Simulation summary

Sm3FeGaS7 (samarium iron gallium sulfide) [P63, no. 173] was studied in r2SCAN, where its K/μ equals 2.08, its speed of longitudinal sound waves equals 4.53 km/s, its sound velocity v_T (shear mode) equals 2.45 km/s, its mean sound velocity v_m equals 2.73 km/s, its Debye temperature θ_D equals 293 K and its κ_ph,min equals 0.68 W/(m K).
Within r2SCAN+U, SnCr2GeO8 [C2/m, no. 12] is found to have a K/μ of 1.88, a speed of longitudinal sound waves of 8.08 km/s, a sound velocity v_T (shear mode) of 4.51 km/s, a mean sound velocity v_m of 5.02 km/s, a Debye temperature θ_D of 690 K and a κ_ph,min of 2.0 W/(m K).
Within r2SCAN+rVV10, WOBr4 [I4] is found to have a K/μ of 1.59, a speed of longitudinal sound waves of 2.46 km/s, a sound velocity v_T (shear mode) of 1.44 km/s, a mean sound velocity v_m of 1.59 km/s, a Debye temperature θ_D of 160 K and a κ_ph,min of 0.34 W/(m K).
SnSeS [Pmn21, no. 31] was studied in r2SCAN+rVV10, where its K/μ equals 1.57, its speed of longitudinal sound waves equals 3.45 km/s, its sound velocity v_T (shear mode) equals 2.03 km/s, its mean sound velocity v_m equals 2.25 km/s, its Debye temperature θ_D equals 229 K and its κ_ph,min equals 0.49 W/(m K).
Within r2SCAN, Tb3Cu4Ge4 [Immm] (remark: metallic, and in good metals electrons carry most of the heat) is found to have a K/μ of 1.46, a speed of longitudinal sound waves of 4.84 km/s, a sound velocity v_T (shear mode) of 2.90 km/s, a mean sound velocity v_m of 3.21 km/s, a Debye temperature θ_D of 367 K and a κ_ph,min of 0.88 W/(m K).
FeTaO4 (iron orthotantalate) [Pnc2, no. 30] was studied in r2SCAN+U, where its K/μ equals 2.37, its speed of longitudinal sound waves equals 6.52 km/s, its sound velocity v_T (shear mode) equals 3.39 km/s, its mean sound velocity v_m equals 3.79 km/s, its Debye temperature θ_D equals 508 K and its κ_ph,min equals 1.5 W/(m K).
Sc2CrHfS6 (scandium chromium hafnium sulfide) [R3, no. 146] was studied in r2SCAN, where its K/μ equals 2.27, its speed of longitudinal sound waves equals 5.62 km/s, its sound velocity v_T (shear mode) equals 2.96 km/s, its mean sound velocity v_m equals 3.31 km/s, its Debye temperature θ_D equals 359 K and its κ_ph,min equals 0.86 W/(m K).
Ga2VO4 (gallium vanadium oxide) [Imma, no. 74] was studied in r2SCAN+U, where its K/μ equals 2.40, its speed of longitudinal sound waves equals 7.34 km/s, its sound velocity v_T (shear mode) equals 3.80 km/s, its mean sound velocity v_m equals 4.25 km/s, its Debye temperature θ_D equals 579 K and its κ_ph,min equals 1.7 W/(m K).
C12H12BIN8Pb [P-1, no. 2] was studied in r2SCAN+rVV10, where its K/μ equals 2.41, its speed of longitudinal sound waves equals 2.84 km/s, its sound velocity v_T (shear mode) equals 1.47 km/s, its mean sound velocity v_m equals 1.64 km/s, its Debye temperature θ_D equals 215 K and its κ_ph,min equals 0.62 W/(m K).
Within r2SCAN, Ca6BiO8 (calcium bismuth oxide) [Fm-3m, no. 225] (remark: metallic, and in good metals electrons carry most of the heat) is found to have a K/μ of 1.56, a speed of longitudinal sound waves of 6.57 km/s, a sound velocity v_T (shear mode) of 3.86 km/s, a mean sound velocity v_m of 4.28 km/s, a Debye temperature θ_D of 518 K and a κ_ph,min of 1.3 W/(m K).
Within r2SCAN, the Ca-Rh-Ir-Ga compound CaRhIrGa2 [I-4m2, no. 119] (remark: metallic, and in good metals electrons carry most of the heat) is found to have a K/μ of 2.47, a speed of longitudinal sound waves of 4.39 km/s, a sound velocity v_T (shear mode) of 2.25 km/s, a mean sound velocity v_m of 2.52 km/s, a Debye temperature θ_D of 286 K and a κ_ph,min of 0.72 W/(m K).
the Y-Cu-Ga compound Y2CuGa [P21/m, no. 11] was studied in r2SCAN (remark: metallic, and in good metals electrons carry most of the heat), where its K/μ equals 1.92, its speed of longitudinal sound waves equals 4.53 km/s, its sound velocity v_T (shear mode) equals 2.51 km/s, its mean sound velocity v_m equals 2.80 km/s, its Debye temperature θ_D equals 294 K and its κ_ph,min equals 0.66 W/(m K).